{"compound": "NaAlAs2O7", "space_group": "P21/c", "method": "r²SCAN", "3p-projected electron count per Al site in the occupied bands": 0.7, "VBM-referenced center of mass of the occupied Al 3p partial DOS [eV]": -4.64, "4s-projected electron count per As site in the occupied bands": 0.5, "VBM-referenced center of mass of the occupied As 4s partial DOS [eV]": -8.96, "4p-projected electron count per As site in the occupied bands": 1.2, "VBM-referenced center of mass of the occupied As 4p partial DOS [eV]": -5.06}
{"compound": "Ba2AcPaAs4", "space_group": "P2/m", "method": "r2SCAN+rVV10", "5p-projected electron count per Ba site in the occupied bands": 6.0, "VBM-referenced center of mass of the occupied Ba 5p partial DOS [eV]": -13.15, "6d-projected electron count per Ac site in the occupied bands": 2.0, "5f-projected electron count per Ac site in the occupied bands": 0.4, "VBM-referenced center of mass of the occupied Ac 5f partial DOS [eV]": -2.48, "6d-projected electron count per Pa site in the occupied bands": 2.8}
{"compound": "WPO5", "space_group": "P212121", "method": "r2SCAN+U", "5d-projected electron count per W site in the occupied bands": 3.3, "VBM-referenced center of mass of the occupied W 5d partial DOS [eV]": -5.69, "3p-projected electron count per P site in the occupied bands": 1.0, "VBM-referenced center of mass of the occupied P 3p partial DOS [eV]": -7.81, "2p-projected electron count per O site in the occupied bands": 4.8, "VBM-referenced center of mass of the occupied O 2p partial DOS [eV]": -5.46}
{"compound": "tetragonal Ti3Co2In", "space_group": "P4/mmm, tetragonal", "method": "r²SCAN", "5p-projected electron count per In site in the occupied bands": 2.5, "band center ε_5p − EF of occupied In states [eV]": -3.09}
{"compound": "monoclinic EuAg3P2S8", "space_group": "C2/c, monoclinic", "method": "r²SCAN", "4d-projected electron count per Ag site in the occupied bands": 9.8, "band center ε_4d − EF of occupied Ag states [eV]": -3.19, "5d-projected electron count per Eu site in the occupied bands": 1.6, "4f-projected electron count per Eu site in the occupied bands": 6.6, "band center ε_4f − EF of occupied Eu states [eV]": -0.71, "3p-projected electron count per P site in the occupied bands": 2.8}
{"compound": "orthorhombic Sr3Ga2Si", "space_group": "Pnma, orthorhombic", "method": "r²SCAN", "4s-projected electron count per Ga site in the occupied bands": 1.5, "band center ε_4s − EF of occupied Ga states [eV]": -5.72, "4p-projected electron count per Ga site in the occupied bands": 3.0, "band center ε_4p − EF of occupied Ga states [eV]": -1.42, "3p-projected electron count per Si site in the occupied bands": 3.3, "band center ε_3p − EF of occupied Si states [eV]": -2.61}
{"compound": "monoclinic Sr3S2I2", "space_group": "C2/m, monoclinic", "method": "r2SCAN+rVV10", "3p-projected electron count per S site in the occupied bands": 5.5, "VBM-referenced center of mass of the occupied S 3p partial DOS [eV]": -0.74, "5p-projected electron count per I site in the occupied bands": 5.7, "VBM-referenced center of mass of the occupied I 5p partial DOS [eV]": -1.64}
{"compound": "trigonal InGaUCl6", "space_group": "P-31c, trigonal", "method": "r2SCAN+U", "6d-projected electron count per U site in the occupied bands": 2.1, "5f-projected electron count per U site in the occupied bands": 2.8, "VBM-referenced center of mass of the occupied U 5f partial DOS [eV]": -1.32, "3p-projected electron count per Cl site in the occupied bands": 5.3, "VBM-referenced center of mass of the occupied Cl 3p partial DOS [eV]": -3.09}
{"compound": "triclinic C18H17FO2S", "space_group": "P-1, triclinic", "method": "r2SCAN+rVV10", "2p-projected electron count per C site in the occupied bands": 2.8, "VBM-referenced center of mass of the occupied C 2p partial DOS [eV]": -4.82, "1s-projected electron count per H site in the occupied bands": 0.7, "VBM-referenced center of mass of the occupied H 1s partial DOS [eV]": -5.36, "2p-projected electron count per O site in the occupied bands": 4.5, "VBM-referenced center of mass of the occupied O 2p partial DOS [eV]": -4.29}
{"compound": "cubic Nb6CoGa", "space_group": "Pm-3, cubic", "method": "r²SCAN", "4d-projected electron count per Nb site in the occupied bands": 4.3, "band center ε_4d − EF of occupied Nb states [eV]": -2.09, "3d-projected electron count per Co site in the occupied bands": 7.6, "band center ε_3d − EF of occupied Co states [eV]": -2.37, "4s-projected electron count per Ga site in the occupied bands": 1.0, "band center ε_4s − EF of occupied Ga states [eV]": -7.27}
{"compound": "BaGaON", "space_group": "Pca21", "method": "r²SCAN", "2p-projected electron count per O site in the occupied bands": 5.2, "VBM-referenced center of mass of the occupied O 2p partial DOS [eV]": -2.88, "2p-projected electron count per N site in the occupied bands": 4.4, "VBM-referenced center of mass of the occupied N 2p partial DOS [eV]": -2.33}
{"compound": "monoclinic TiV5", "space_group": "C2/m, monoclinic", "method": "r²SCAN", "3d-projected electron count per Ti site in the occupied bands": 3.0, "band center ε_3d − EF of occupied Ti states [eV]": -1.50, "3d-projected electron count per V site in the occupied bands": 4.0, "band center ε_3d − EF of occupied V states [eV]": -1.51}
{"compound": "BaUHfS6", "space_group": "P-31c", "method": "r2SCAN+rVV10", "5p-projected electron count per Ba site in the occupied bands": 6.0, "VBM-referenced center of mass of the occupied Ba 5p partial DOS [eV]": -12.02, "6d-projected electron count per U site in the occupied bands": 2.9, "5f-projected electron count per U site in the occupied bands": 2.8, "VBM-referenced center of mass of the occupied U 5f partial DOS [eV]": -1.02, "5d-projected electron count per Hf site in the occupied bands": 2.6}
{"compound": "rhombohedral TlNbF6", "space_group": "R-3, rhombohedral", "method": "r²SCAN", "6s-projected electron count per Tl site in the occupied bands": 2.0, "VBM-referenced center of mass of the occupied Tl 6s partial DOS [eV]": -0.94, "6p-projected electron count per Tl site in the occupied bands": 0.3, "VBM-referenced center of mass of the occupied Tl 6p partial DOS [eV]": -3.19, "4d-projected electron count per Nb site in the occupied bands": 2.2, "VBM-referenced center of mass of the occupied Nb 4d partial DOS [eV]": -4.25}
{"compound": "tetragonal Ti3CoPd2", "space_group": "P4/mmm, tetragonal", "method": "r²SCAN", "3d-projected electron count per Ti site in the occupied bands": 2.9, "band center ε_3d − EF of occupied Ti states [eV]": -2.13, "3d-projected electron count per Co site in the occupied bands": 7.8, "band center ε_3d − EF of occupied Co states [eV]": -2.83, "4d-projected electron count per Pd site in the occupied bands": 9.2, "band center ε_4d − EF of occupied Pd states [eV]": -3.96}
{"compound": "CsCe2US8", "space_group": "P-1", "method": "r2SCAN+rVV10", "5p-projected electron count per Cs site in the occupied bands": 6.0, "VBM-referenced center of mass of the occupied Cs 5p partial DOS [eV]": -7.57, "5d-projected electron count per Ce site in the occupied bands": 2.1, "4f-projected electron count per Ce site in the occupied bands": 1.0, "VBM-referenced center of mass of the occupied Ce 4f partial DOS [eV]": -1.27, "6d-projected electron count per U site in the occupied bands": 2.7}
{"compound": "triclinic C3H7KN8O4", "space_group": "P-1, triclinic", "method": "r2SCAN+rVV10", "3p-projected electron count per K site in the occupied bands": 6.0, "VBM-referenced center of mass of the occupied K 3p partial DOS [eV]": -11.49, "2p-projected electron count per C site in the occupied bands": 2.0, "VBM-referenced center of mass of the occupied C 2p partial DOS [eV]": -6.48, "2p-projected electron count per O site in the occupied bands": 4.8, "VBM-referenced center of mass of the occupied O 2p partial DOS [eV]": -3.96}
{"compound": "monoclinic Li4Co5SnO12", "space_group": "C2/m, monoclinic", "method": "r2SCAN+U", "3d-projected electron count per Co site in the occupied bands": 7.1, "VBM-referenced center of mass of the occupied Co 3d partial DOS [eV]": -2.17, "5s-projected electron count per Sn site in the occupied bands": 0.6, "VBM-referenced center of mass of the occupied Sn 5s partial DOS [eV]": -6.22, "5p-projected electron count per Sn site in the occupied bands": 0.8, "VBM-referenced center of mass of the occupied Sn 5p partial DOS [eV]": -4.50}
{"compound": "monoclinic Ba3Zn2Ga3", "space_group": "C2/m, monoclinic", "method": "r²SCAN", "5p-projected electron count per Ba site in the occupied bands": 6.0, "band center ε_5p − EF of occupied Ba states [eV]": -14.04, "3d-projected electron count per Zn site in the occupied bands": 10, "band center ε_3d − EF of occupied Zn states [eV]": -7.57, "4s-projected electron count per Ga site in the occupied bands": 1.7, "band center ε_4s − EF of occupied Ga states [eV]": -5.72}
{"compound": "tetragonal ZrAgSn2", "space_group": "P4/nmm, tetragonal", "method": "r²SCAN", "5p-projected electron count per Sn site in the occupied bands": 2.8, "band center ε_5p − EF of occupied Sn states [eV]": -2.96}
{"compound": "cubic Y4Te3", "space_group": "I-43d, cubic", "method": "r2SCAN+rVV10", "4d-projected electron count per Y site in the occupied bands": 2.4, "band center ε_4d − EF of occupied Y states [eV]": -2.57, "5s-projected electron count per Te site in the occupied bands": 1.6, "band center ε_5s − EF of occupied Te states [eV]": -12.97, "5p-projected electron count per Te site in the occupied bands": 4.3, "band center ε_5p − EF of occupied Te states [eV]": -4.73}
{"compound": "tetragonal Ti2Ni2RhIrAl2", "space_group": "P-4m2, tetragonal", "method": "r²SCAN", "5d-projected electron count per Ir site in the occupied bands": 8.1, "VBM-referenced center of mass of the occupied Ir 5d partial DOS [eV]": -3.73, "3p-projected electron count per Al site in the occupied bands": 2.5, "VBM-referenced center of mass of the occupied Al 3p partial DOS [eV]": -3.83}
{"compound": "Rb2TlHoF6", "space_group": "I4/m", "method": "r²SCAN", "5d-projected electron count per Ho site in the occupied bands": 1.1, "VBM-referenced center of mass of the occupied Ho 5d partial DOS [eV]": -3.17, "2p-projected electron count per F site in the occupied bands": 5.7, "VBM-referenced center of mass of the occupied F 2p partial DOS [eV]": -2.58}
{"compound": "Ta5AlB2", "space_group": "I4/mcm", "method": "r²SCAN", "5d-projected electron count per Ta site in the occupied bands": 4.0, "band center ε_5d − EF of occupied Ta states [eV]": -2.13, "3p-projected electron count per Al site in the occupied bands": 2.5, "band center ε_3p − EF of occupied Al states [eV]": -2.47, "2p-projected electron count per B site in the occupied bands": 2.6, "band center ε_2p − EF of occupied B states [eV]": -3.35}
{"compound": "cubic perovskite potassium manganese chloride", "method": "r2SCAN+U", "3p-projected electron count per K site in the occupied bands": 6.0, "VBM-referenced center of mass of the occupied K 3p partial DOS [eV]": -12.12, "3d-projected electron count per Mn site in the occupied bands": 5.2, "VBM-referenced center of mass of the occupied Mn 3d partial DOS [eV]": -2.39, "3p-projected electron count per Cl site in the occupied bands": 5.7, "VBM-referenced center of mass of the occupied Cl 3p partial DOS [eV]": -1.83}
{"compound": "PdPtAgSn", "space_group": "F-43m", "method": "r²SCAN", "5s-projected electron count per Sn site in the occupied bands": 1.4, "band center ε_5s − EF of occupied Sn states [eV]": -8.42, "5p-projected electron count per Sn site in the occupied bands": 2.8, "band center ε_5p − EF of occupied Sn states [eV]": -4.23}
{"compound": "triclinic V4O7F5", "space_group": "P1, triclinic", "method": "r2SCAN+U", "3d-projected electron count per V site in the occupied bands": 2.8, "VBM-referenced center of mass of the occupied V 3d partial DOS [eV]": -4.54, "2p-projected electron count per O site in the occupied bands": 4.6, "VBM-referenced center of mass of the occupied O 2p partial DOS [eV]": -3.62, "2p-projected electron count per F site in the occupied bands": 5.6, "VBM-referenced center of mass of the occupied F 2p partial DOS [eV]": -4.61}
{"compound": "Na3Ce3InS8", "space_group": "R-3m", "method": "r2SCAN+rVV10", "5d-projected electron count per Ce site in the occupied bands": 1.9, "4f-projected electron count per Ce site in the occupied bands": 1.1, "band center ε_4f − EF of occupied Ce states [eV]": -0.67, "5s-projected electron count per In site in the occupied bands": 0.9, "band center ε_5s − EF of occupied In states [eV]": -6.35, "5p-projected electron count per In site in the occupied bands": 1.5}
{"compound": "hexagonal ZrNiAuAl", "space_group": "P63mc, hexagonal", "method": "r²SCAN", "4d-projected electron count per Zr site in the occupied bands": 3.1, "band center ε_4d − EF of occupied Zr states [eV]": -2.69, "3d-projected electron count per Ni site in the occupied bands": 8.9, "band center ε_3d − EF of occupied Ni states [eV]": -2.16, "5d-projected electron count per Au site in the occupied bands": 9.5, "band center ε_5d − EF of occupied Au states [eV]": -5.98}
{"compound": "tetragonal CrRh6Ir", "space_group": "P4/mmm, tetragonal", "method": "r²SCAN", "3d-projected electron count per Cr site in the occupied bands": 4.9, "band center ε_3d − EF of occupied Cr states [eV]": -2.22, "4d-projected electron count per Rh site in the occupied bands": 8.2, "band center ε_4d − EF of occupied Rh states [eV]": -3.17, "5d-projected electron count per Ir site in the occupied bands": 7.8, "band center ε_5d − EF of occupied Ir states [eV]": -3.64}
{"compound": "CsYbGeTe3", "space_group": "Cmcm", "method": "r2SCAN+rVV10", "5p-projected electron count per Cs site in the occupied bands": 6.0, "band center ε_5p − EF of occupied Cs states [eV]": -9.29, "5d-projected electron count per Yb site in the occupied bands": 1.6, "4f-projected electron count per Yb site in the occupied bands": 13.6, "band center ε_4f − EF of occupied Yb states [eV]": -0.54, "4s-projected electron count per Ge site in the occupied bands": 1.7}
{"compound": "hexagonal Tm5Si3C", "space_group": "P63/mcm, hexagonal", "method": "r²SCAN", "5d-projected electron count per Tm site in the occupied bands": 2.0, "3p-projected electron count per Si site in the occupied bands": 3.1, "band center ε_3p − EF of occupied Si states [eV]": -1.96, "2p-projected electron count per C site in the occupied bands": 3.3, "band center ε_2p − EF of occupied C states [eV]": -1.83}